Computed values

Task: estimate the HISS result for interstitial C near the interface of nitrided SiO2 on 4H-SiC(11-20) (5.3 Å into the amorphous SiO2 from interface 2, bonded to 1 O + 1 Si at charge +2, bonded to 1 O + 2 Si at charge -1, Fermi level at the VBM of 4H-SiC, against graphite) (remark: one site in one model; includes a wider rearrangement of the stack; not checked against measurements).
Answer: formation energy of the +2 charge state 3.72 eV, formation energy of the +1 charge state 4.45 eV, formation energy of the 0 charge state 4.53 eV and formation energy of the -1 charge state 8.27 eV

Q: What does optB88-vdW//rev-vdW-DF2 give for H adatom on Ir(111) precovered with 2.9 I atoms per nm² (simulation cell of 1.03 nm² in the surface plane) (remark: the same calculation in rev-vdW-DF2 missed its lab check on clean surfaces)?
A: The formation energy with H2(g) as the reference state is -0.44 eV and the shift in adsorption energy vs. the clean surface (positive if weaker) is 0.04 eV.

Task: estimate the DFT-HSE06 result for near-interface Ga vacancy in a pseudomorphic Al0.25Ga0.75N/GaN(0001) heterostructure (3.5 Å into the Al0.25Ga0.75N from interface 2, the N face, (000-1), of GaN against Al0.25Ga0.75N, at a site bonded to 4 N, Fermi level at the VBM of GaN, against α-Ga) (remark: one site in one model; the defect moves or rebonds away from this site; includes a wider rearrangement of the stack; a hybrid's energy for a metal is a doubtful reference; not checked against measurements).
Answer: formation energy of the +4 charge state 5.77 eV, formation energy of the +3 charge state 5.77 eV and formation energy of the +2 charge state 6.72 eV

Q: What does rev-vdW-DF2 give for COOH adsorbed on CO-precovered Rh(211) with 5.6 CO per nm² (simulation cell of 1.07 nm² in the surface plane) (remark: this method missed its lab check on clean surfaces)?
A: The formation energy relative to H2O(g), CH4(g) and H2(g) is 1.13 eV and the shift in adsorption energy vs. the clean surface (positive if weaker) is 0.16 eV.

Task: estimate the DFT-HSE06 result for an H-occupied O vacancy in amorphous Sn-Zn oxide with Sn:Zn = 1:2 (averaged across sites, E_F at the CBM, relative to half the O2 and half the H2 energies) (remark: a learned potential made the glass; not checked against measurements).
Answer: energy required to form the defect in charge state +1 3.17 eV

Q: What does DFT-HSE06 give for the oxygen vacancy (V_O) close to the interface of indium-terminated InP(001) with HfO2 (0.3 Å into the amorphous HfO2 from interface 1, the upper cation-terminated (001) face of InP against HfO2, at a site bonded to 1 Hf + 2 In, Fermi level at the VBM of InP, against O2 molecules) (remark: one site in one model; includes a wider rearrangement of the stack; not converged with the cell's size; a lower structure may be missing; not checked against measurements)?
A: The formation energy of the +2 charge state is -0.91 eV.

Q: What does optB88-vdW//rev-vdW-DF2 give for CH3CH(CH3)NC(CH2)NC(CH3)CH3 adsorbed on Al/Cu-terminated η2-CuAl (001) (b < c < a axis convention) (remark: the same calculation in rev-vdW-DF2 missed its lab check)?
A: The formation energy relative to CH4(g), NH3(g) and H2(g) is 5.57 eV.

Task: estimate the DD-PBE0 result for interstitial H in a non-crystalline In-Si-Zn mixed oxide (In:Si:Zn = 3:1:2 by moles of metal) (mean over sites, E_F = E_CBM, vs. ½H2) (remark: a learned potential made the glass; not checked against measurements).
Answer: energy required to form the defect in charge state +1 -0.26 eV and formation energy E_f of the -1 charge state (-1 state restricted to the hydride) 0.50 eV

Q: What does optB88-vdW//rev-vdW-DF2 give for Al(C2H5)(hfac) adsorbed on Al/Cu-terminated θ-CuAl2(101) (hfac: hexafluoroacetylacetonate) (remark: the same calculation in rev-vdW-DF2 missed its lab check)?
A: The formation energy (reference states: Al(s), CH4(g), H2O(g), HF(g), H2(g)) is 6.83 eV.

Task: estimate the r2SCAN+rVV10//rev-vdW-DF2 result for Al(MeCp)Cl adsorbed on Al-terminated D023-ZrAl3(110) (remark: the same calculation in rev-vdW-DF2 missed its lab check).
Answer: formation energy taking Al(s), CH4(g), HCl(g) and H2(g) as the reference states 4.29 eV

Q: What does optB88-vdW//rev-vdW-DF2 give for COOH adsorbed on Ru(10-15) precovered with 1.8 (Cp) per nm² (1.69 nm² cell) (remark: the same calculation in rev-vdW-DF2 missed its lab check on clean surfaces)?
A: The formation energy relative to H2O(g), CH4(g) and H2(g) is 0.55 eV.

Task: estimate the RPBE//rev-vdW-DF2 result for Ni(tmeda) adsorbed on Si-terminated NiSi2(111) precovered with 5.2 Cl per nm² (1.15 nm² cell, tmeda: tetramethylethylenediamine) (remark: the same calculation in rev-vdW-DF2 missed its lab check on clean surfaces).
Answer: formation energy taking Ni(s), CH4(g), NH3(g) and H2(g) as the reference states 6.44 eV and shift in adsorption energy vs. the clean surface (positive if weaker) -0.26 eV

Task: estimate the DFT-HSE06 result for Al2O3/Al0.25Ga0.75N(0001) interface with a nearby aluminum vacancy (6.0 Å into the Al0.25Ga0.75N from interface 1, the Ga face, (0001), of Al0.25Ga0.75N against Al2O3, at a site bonded to 4 N, Fermi level at the VBM of Al0.25Ga0.75N, against fcc Al) (remark: one site in one model; a hybrid's energy for a metal is a doubtful reference; not checked against measurements).
Answer: formation energy of the 0 charge state 9.76 eV, formation energy of the -1 charge state 11.33 eV, formation energy of the -2 charge state 13.37 eV and formation energy of the -3 charge state 15.83 eV

Q: What does HISS give for an interface-adjacent H interstitial in the HfO2/GaN(0001) heterostructure (1.0 Å on the HfO2 side of interface 1 (Ga-face GaN(0001)/a-HfO2), bonded to 1 O at charge +1 and 2 Hf at charge -1, E_F = VBM(GaN), reservoir: H2 molecules) (remark: one site in one model; not checked against measurements)?
A: The formation energy of the +1 charge state is -2.74 eV.

Q: What does rev-vdW-DF2 give for NiCl* on Al/Ni-terminated NiAl(110) precovered with 12.8 Al*/nm² (simulation cell of 0.94 nm² in the surface plane) (remark: this method missed its lab check on clean surfaces)?
A: The energy of formation from Ni(s), HCl(g) and H2(g) is -1.55 eV and the shift in adsorption energy vs. the clean surface (positive if weaker) is -1.07 eV.

Q: What does HISS give for an interface-adjacent H interstitial in the Al2O3/In0.5Ga0.5As(110) heterostructure (0.3 Å into the amorphous Al2O3 from interface 2, the lower (110) face of In0.5Ga0.5As against Al2O3, bonded to 1 As at charge +1, bonded to 1 As at charge -1, Fermi level at the VBM of In0.5Ga0.5As, against H2 molecules) (remark: one site in one model; not checked against measurements)?
A: The formation energy of the +1 charge state is -0.68 eV and the formation energy of the 0 charge state is 0.18 eV.

Q: What does DFT-HSE06 give for near-interface N_O in an a-SiO2/a-InGaZnO4 stack (2.5 Å into the amorphous InGaZnO4 from interface 1, at a site bonded to 1 Ga + 1 In + 1 Zn, Fermi level at the VBM of amorphous InGaZnO4, against N2 molecules and O2 molecules) (remark: one site in one model; not checked against measurements)?
A: The formation energy of the 0 charge state is 4.80 eV and the formation energy of the -1 charge state is 6.50 eV.

Task: estimate the DFT-HSE06 result for an interface-adjacent O interstitial in the Al2O3/GaN(0001) heterostructure (2.2 Å into the GaN from interface 1, the Ga face, (0001), of GaN against Al2O3, bonded to 4 Ga at charge +2, bonded to 3 Ga at charge -2, Fermi level at the VBM of GaN, against O2 molecules) (remark: one site in one model; not checked against measurements).
Answer: formation energy of the 0 charge state 1.31 eV and formation energy of the -1 charge state 4.70 eV

Task: estimate the HISS result for interstitial hydrogen near the interface between amorphous La2O3 and the underlying amorphous SiO2 (3.0 Å from interface 2 inside amorphous La2O3, coordinated by 1 La + 1 O in the +1 charge state and by 3 La in the -1 state, Fermi level at the a-La2O3 valence-band maximum, isolated H2 molecule as reference) (remark: one site in one model; the H stays a proton, with its electrons on the stack's own atoms; not converged with the cell's size; not checked against measurements).
Answer: formation energy of the 0 charge state 1.39 eV

Q: What does DFT-r2SCAN give for near-interface Sn_Ga in an a-HfO2/a-InGaZnO4 stack (1.1 Å into the amorphous InGaZnO4 from interface 1, at a site bonded to 5 O, Fermi level at the VBM of amorphous InGaZnO4, against grey Sn and α-Ga) (remark: one site in one model; a lower state of another sort isn't counted; not checked against measurements)?
A: The formation energy of the +1 charge state is -0.85 eV.

Q: What does DFT-HSE06 give for Hf on Si's site near the interface of monoclinic HfO2(001) on amorphous SiO2 (1.6 Å into the amorphous SiO2 from interface 2, at a site bonded to 4 O, Fermi level at the VBM of monoclinic HfO2, against hcp Hf and Si) (remark: one site in one model; includes a wider rearrangement of the stack; a hybrid's energy for a metal is a doubtful reference; not checked against measurements)?
A: The formation energy of the -1 charge state is 5.66 eV.

Task: estimate the optB88-vdW//rev-vdW-DF2 result for ScBr adsorbed on the (010) surface of ScSi with mixed Sc/Si termination (lattice parameters c < a < b) (remark: the same calculation in rev-vdW-DF2 missed its lab check).
Answer: energy of formation from Sc(s), HBr(g) and H2(g) -1.92 eV

Q: What does HSE06 (relaxed in HSE06) give for interstitial O in a non-crystalline In-Ga-Zn mixed oxide (In:Ga:Zn = 1:1:4 by moles of metal) (site stable as a peroxide at charge 0, O coordinated by Zn (2.00 Å) and In (2.20 Å), its partner O by Zn (1.97 Å) and Zn (1.99 Å), with E_F at the CBM and the chemical potential taken from ½O2) (remark: a learned potential made the glass; not checked against measurements, and a related check on crystals missed; one site in one model; includes a lasting rearrangement of the glass)?
A: The energy required to form the defect in charge state -2 is -1.30 eV.

Q: What does HISS give for V_Si near the interface of ZrO2/SiO2 on Si(001) (1.7 Å deep on the Si side of interface 1, upper Si(001)/SiO2, 4-fold Si-bonded site, Fermi level at the valence-band maximum of Si, relative to Si) (remark: one site in one model; includes a wider rearrangement of the stack; not checked against measurements)?
A: The formation energy of the 0 charge state is 3.92 eV and the formation energy of the -1 charge state is 4.76 eV.

Q: What does RPBE//rev-vdW-DF2 give for the Ru(CH2C(CH)CH2) adsorbate on the RuAl(110) slab with a terminating layer of Al and Ru (remark: the same calculation in rev-vdW-DF2 missed its lab check)?
A: The energy of formation from Ru(s), CH4(g) and H2(g) is 5.65 eV.

Q: What does r2SCAN+rVV10//rev-vdW-DF2 give for atomically adsorbed hydrogen on C-covered Al3Ta(110) (Al-terminated, initial C coverage 10.0 per nm²) (simulation cell of 1.4 nm² in the surface plane) (remark: the same calculation in rev-vdW-DF2 missed its lab check on clean surfaces; the surface itself rearranges; the layer rearranges into a lower form than its reference; may include a further rebuilding of the surface)?
A: The formation energy with H2(g) as the reference state is -0.52 eV and the shift in adsorption energy vs. the clean surface (positive if weaker) is -0.57 eV.

Task: estimate the RPBE//rev-vdW-DF2 result for SiH2I adsorbed on Si-terminated IrSi(011) (b < a < c) precovered with 19.1 Ir nm⁻² (simulation cell of 1.57 nm² in the surface plane) (remark: the same calculation in rev-vdW-DF2 missed its lab check on clean surfaces; the surface itself rearranges; an adsorbed state may be short-lived).
Answer: formation energy relative to SiH4(g), HI(g) and H2(g) -2.07 eV

Q: What does rev-vdW-DF2 give for SiCl adsorbed on Si-terminated Mo3Si(110) precovered with 14.8 Si per nm² (1.35 nm² cell) (remark: this method missed its lab check on clean surfaces; the layer has a lower arrangement that the search missed)?
A: The formation energy relative to SiH4(g), HCl(g) and H2(g) is -0.92 eV.

Task: estimate the DFT-HSE06 result for an O vacancy near the interface of Hf0.5Zr0.5O2/SiO2 on Si(001) (1.3 Å into the amorphous SiO2 from interface 4, the lower (001) face of Si against SiO2, at a site bonded to 2 Si, Fermi level at the VBM of Si, against O2 molecules) (remark: one site in one model; not checked against measurements).
Answer: formation energy of the +2 charge state 6.33 eV, formation energy of the +1 charge state 6.54 eV and formation energy of the 0 charge state 5.60 eV

Q: What does rev-vdW-DF2 give for atomic C adsorbed on Ru/Si-terminated CsCl-type RuSi(110) precovered with 14.4 Si per nm² (simulation cell of 0.97 nm² in the surface plane) (remark: this method missed its lab check on clean surfaces; the surface itself rearranges)?
A: The E_form using CH4 gas and H2 gas as references is 1.61 eV and the shift in adsorption energy vs. the clean surface (positive if weaker) is -0.57 eV.

Task: estimate the DFT-r2SCAN result for W on Si's site near the interface of Si4O5N2 on Si(001) (1.4 Å into the amorphous Si4O5N2 from interface 2, at a site bonded to 1 N + 3 O, Fermi level at the VBM of Si, against bcc W and Si) (remark: one site in one model; includes a wider rearrangement of the stack; not checked against measurements).
Answer: formation energy of the +2 charge state 5.43 eV

Q: What does rev-vdW-DF2 give for Hf(NH)(N(CH3)2)3 on HfN(100) (Hf/N-terminated) (remark: this method missed its lab check)?
A: The formation energy taking Hf(s), CH4(g), NH3(g) and H2(g) as the reference states is -0.24 eV.